DFT results

With DFT-r2SCAN, we obtain for the (11-1) facet of 6H-SrIrO3 in C2/c, no. 15 a surface energy of 1.12 J/m².
Calculations on the (001) facet of Ge2Te3 in P1, no. 1 with DFT-r2SCAN yield a surface energy of 0.04 J/m².
Calculations on Pd4Ag3 in C2/m (slab: large) with DFT-r2SCAN (remark: +1.11 eV and +0.70 eV on other faces) yield an adsorption energy of H less that of S by r2SCAN of 0.95 eV.
With r2SCAN+rVV10, we obtain for the (001) facet of Cu2ZnSnTe2Se2 in C2, no. 5 a surface energy of 0.54 J/m².
With r2SCAN+U, we obtain for Ca8La8Fe8RhSn7O48 in P1, no. 1 (remark: the magnetic order is undecided) a magnetic moment of 0.01 μB per atom.
Calculations on Cu2ZnSnS4 (CZTS) in Pmn21, no. 31 with r2SCANh yield a calculated band gap of 1.13 eV.
As measured, YMn2Ge2 (I4/mmm) has a density of 6.63 g/cm³ (ThCr2Si2 type, powder, 293 K, from lattice constants, neutron diffraction). Calculations on YMn2Ge2 in I4/mmm, no. 139 with DFT-r2SCAN yield a density of 6.31 g/cm³ and a cohesive energy of 4.26 eV/atom.
With r2SCAN+rVV10, we obtain for Zr5Al3 in P63/mcm, no. 193 an elongation of the equilibrium shape of 1, a flatness of the equilibrium shape of 1.077, a share of the equilibrium shape on its main form of face of 39 %, a mean surface energy of the equilibrium shape of 1.97 J/m², a formation energy of a 5 nm particle of -0.073 eV per atom and a sphericity of the equilibrium shape of 0.98.
With optB86b-vdW, we obtain for monoclinic silicon arsenide a volume of 22.7 Å³ per atom.
With DFT-r2SCAN, we obtain for the (11-21) facet of ScMoSi in P-62m, no. 189 a surface energy of 1.91 J/m².
With r2SCAN+U, we obtain for NbMoO4 in Cmmm, no. 65 a volume of 12.0 Å³ per atom.
Calculations on BiTeSe in P21/c, no. 14 with DFT-HSE06 yield a calculated band gap of 0.26 eV.